Crystal & Symmetry & Case & Method & Density of states within about 0.4 eV of the Fermi level [states/eV per atom] & Spin polarisation near the Fermi level [%] & Net spin moment of the cell [μB] & Largest spin moment on one atom [μB] \\
\hline
Li3FeN2 & C2/c & neutral Li-on-Fe antisite, 24-atom cell & DFT (PBEsol) & 0.338 & 11.74 & 5.676 & 1.675 \\